Calculated properties

- ScGe2 (Cmcm): r2SCAN + SOC (remark: not checked against measurements) specific Sharvin conductance, (001) plane 0.704 ×10¹⁵ S/m², specific Sharvin conductance, (100) plane 0.591 ×10¹⁵ S/m², specific Sharvin conductance, (010) plane 0.438 ×10¹⁵ S/m², specific Sharvin conductance, (110) plane 0.585 ×10¹⁵ S/m², specific Sharvin conductance, (101) plane 0.629 ×10¹⁵ S/m², specific Sharvin conductance, (011) plane 0.699 ×10¹⁵ S/m²
- Sb (Pm-3m), r2SCAN structure: DFT (PBEsol) (remark: without dispersion, so weakly bound layers or chains may lie too far apart; the lattice has imaginary phonons at 295 K in one or more functionals) specific Sharvin conductance, (001) plane 0.935 ×10¹⁵ S/m², specific Sharvin conductance, (110) plane 1.10 ×10¹⁵ S/m², specific Sharvin conductance, (111) plane 1.21 ×10¹⁵ S/m²
- TiNi2Cu (Pmmn), with the a axis shorter than b: RPBE (remark: not checked against measurements) specific Sharvin conductance, (001) plane 0.440 ×10¹⁵ S/m², specific Sharvin conductance, (100) plane 0.768 ×10¹⁵ S/m², specific Sharvin conductance, (010) plane 0.722 ×10¹⁵ S/m², specific Sharvin conductance, (110) plane 0.702 ×10¹⁵ S/m², specific Sharvin conductance, (101) plane 0.624 ×10¹⁵ S/m², specific Sharvin conductance, (011) plane 0.551 ×10¹⁵ S/m²
- tetragonal molybdenum boride (Mo₃B₂) (P4/mbm): r2SCAN + SOC (remark: not checked against measurements) specific Sharvin conductance, (001) plane 0.778 ×10¹⁵ S/m², specific Sharvin conductance, (100) plane 0.882 ×10¹⁵ S/m², specific Sharvin conductance, (110) plane 0.851 ×10¹⁵ S/m², specific Sharvin conductance, (101) plane 0.775 ×10¹⁵ S/m², specific Sharvin conductance, (111) plane 0.786 ×10¹⁵ S/m², orientation-averaged ballistic conductance per unit area 0.830 ×10¹⁵ S/m²
- cubic Li₃Au intermetallic (Fm-3m), after r2SCAN structural relaxation: r2SCAN meta-GGA (remark: the lattice has imaginary phonons at 295 K in one or more functionals) specific Sharvin conductance, (001) plane 0.631 ×10¹⁵ S/m², specific Sharvin conductance, (110) plane 0.572 ×10¹⁵ S/m², specific Sharvin conductance, (111) plane 0.610 ×10¹⁵ S/m²
- tetragonal Hf₂Ag intermetallic (I4/mmm), after r2SCAN structural relaxation: DFT (PBEsol) specific Sharvin conductance, (001) plane 0.379 ×10¹⁵ S/m², specific Sharvin conductance, (100) plane 0.390 ×10¹⁵ S/m², specific Sharvin conductance, (110) plane 0.371 ×10¹⁵ S/m², specific Sharvin conductance, (101) plane 0.385 ×10¹⁵ S/m², specific Sharvin conductance, (111) plane 0.377 ×10¹⁵ S/m²
- tetragonal Ti₃Pd₅ intermetallic (P4/mmm), after r2SCAN structural relaxation: DFT (PBEsol) (remark: the lattice has imaginary phonons at 295 K in one or more functionals) specific Sharvin conductance, (001) plane 0.330 ×10¹⁵ S/m², specific Sharvin conductance, (100) plane 0.620 ×10¹⁵ S/m², specific Sharvin conductance, (110) plane 0.622 ×10¹⁵ S/m², specific Sharvin conductance, (101) plane 0.603 ×10¹⁵ S/m², specific Sharvin conductance, (111) plane 0.615 ×10¹⁵ S/m²
- B20 rhodium silicide (P2₁3), after r2SCAN structural relaxation: LAK specific Sharvin conductance, (001) plane 0.0942 ×10¹⁵ S/m², specific Sharvin conductance, (110) plane 0.0968 ×10¹⁵ S/m², specific Sharvin conductance, (111) plane 0.0983 ×10¹⁵ S/m²
- orthorhombic zirconium copper silicide (Zr₂CuSi₄) (Cmcm), r2SCAN-optimized geometry with lattice parameters c < a < b: DFT (PBEsol) specific Sharvin conductance, (001) plane 0.354 ×10¹⁵ S/m², specific Sharvin conductance, (100) plane 0.397 ×10¹⁵ S/m², specific Sharvin conductance, (010) plane 0.168 ×10¹⁵ S/m², specific Sharvin conductance, (110) plane 0.397 ×10¹⁵ S/m², specific Sharvin conductance, (101) plane 0.334 ×10¹⁵ S/m², specific Sharvin conductance, (011) plane 0.354 ×10¹⁵ S/m²
- orthorhombic tantalum osmium telluride (TaOsTe₄) (Pmn2₁), r2SCAN-relaxed structure, a < b < c: r2SCAN meta-GGA (remark: without dispersion, so weakly bound layers or chains may lie too far apart) specific Sharvin conductance, (001) plane 0.0411 ×10¹⁵ S/m², specific Sharvin conductance, (100) plane 0.190 ×10¹⁵ S/m², specific Sharvin conductance, (010) plane 0.0784 ×10¹⁵ S/m², specific Sharvin conductance, (110) plane 0.183 ×10¹⁵ S/m², specific Sharvin conductance, (101) plane 0.184 ×10¹⁵ S/m², specific Sharvin conductance, (011) plane 0.0679 ×10¹⁵ S/m²
- tetragonal LuAg₂ intermetallic (I4/mmm), after r2SCAN structural relaxation: LAK specific Sharvin conductance, (001) plane 0.448 ×10¹⁵ S/m², specific Sharvin conductance, (100) plane 0.440 ×10¹⁵ S/m², specific Sharvin conductance, (110) plane 0.482 ×10¹⁵ S/m², specific Sharvin conductance, (101) plane 0.459 ×10¹⁵ S/m², specific Sharvin conductance, (111) plane 0.475 ×10¹⁵ S/m²
- tetragonal LaNiPO (P4/nmm), after r2SCAN structural relaxation: r2SCAN meta-GGA specific Sharvin conductance, (001) plane 0.0362 ×10¹⁵ S/m², specific Sharvin conductance, (100) plane 0.581 ×10¹⁵ S/m², specific Sharvin conductance, (110) plane 0.539 ×10¹⁵ S/m², specific Sharvin conductance, (101) plane 0.522 ×10¹⁵ S/m², specific Sharvin conductance, (111) plane 0.510 ×10¹⁵ S/m²
- orthorhombic SrAuCd intermetallic (Pnma), structure optimized with r2SCAN, axes chosen so that c > a > b: r2SCAN meta-GGA specific Sharvin conductance, (001) plane 0.359 ×10¹⁵ S/m², specific Sharvin conductance, (100) plane 0.349 ×10¹⁵ S/m², specific Sharvin conductance, (010) plane 0.438 ×10¹⁵ S/m², specific Sharvin conductance, (110) plane 0.451 ×10¹⁵ S/m², specific Sharvin conductance, (101) plane 0.354 ×10¹⁵ S/m², specific Sharvin conductance, (011) plane 0.438 ×10¹⁵ S/m²
- cubic ReO3 (Pm-3m), r2SCAN structure: HSE06 hybrid DFT specific Sharvin conductance, (001) plane 0.498 ×10¹⁵ S/m², specific Sharvin conductance, (110) plane 0.589 ×10¹⁵ S/m², specific Sharvin conductance, (111) plane 0.615 ×10¹⁵ S/m²
- hexagonal TaZn₂ intermetallic (P6₃/mmc), after r2SCAN structural relaxation: DFT (PBEsol) specific Sharvin conductance, (0001) plane 0.312 ×10¹⁵ S/m², specific Sharvin conductance, (10-10) plane 0.236 ×10¹⁵ S/m², specific Sharvin conductance, (11-20) plane 0.232 ×10¹⁵ S/m², specific Sharvin conductance, (10-11) plane 0.254 ×10¹⁵ S/m²
- TiRuSi (Pnma), r2SCAN structure, axes b < a < c: HSE06 hybrid DFT (remark: its Fermi surface is small, so slight doping could change this greatly) specific Sharvin conductance, (001) plane 0.0419 ×10¹⁵ S/m², specific Sharvin conductance, (100) plane 0.0280 ×10¹⁵ S/m², specific Sharvin conductance, (010) plane 0.0363 ×10¹⁵ S/m², specific Sharvin conductance, (110) plane 0.0338 ×10¹⁵ S/m², specific Sharvin conductance, (101) plane 0.0367 ×10¹⁵ S/m², specific Sharvin conductance, (011) plane 0.0398 ×10¹⁵ S/m²